DFT results

GGA-PBEsol gives ZrNi2In5 (I4/mmm) a volume of 18.3 Å³ per atom.